First-principles data

HLiO₆Ta₂ in R3 | MACE-MPA-0 (machine-learned potential) | volume 10 Å³ per atom
AuCoFePd in Pmmm | DFT-PBEsol | theoretical band gap 0.0 eV